{"compound": "gas-phase dissociative ionization e⁻ + Hf(CF3)(NMe2)3 → Hf(CF3)(NMe2)2⁺ (rearranged) + NMe2 + 2 e⁻", "method": "PBE0-D3(BJ)//ωB97X-D3(BJ)", "remark": "not checked against measurements", "0 K thermochemical threshold energy [eV]": 8.35}